Simulation summary

According to MACE-MPA-0 (machine-learned potential), the Au-Ni-Sn compound Au$_2$Ni$_3$Sn$_2$ (space group R$\bar{3}$m) has a volume of 16 Å³ per atom.
At the HSE level, the manganese germanide Mn$_2$Ge (space group P6$_3$/mmc) (remark: doubtful) shows a lowest ω$_{opt}$(Γ) (< 0 if imaginary) of 76.17 1/cm.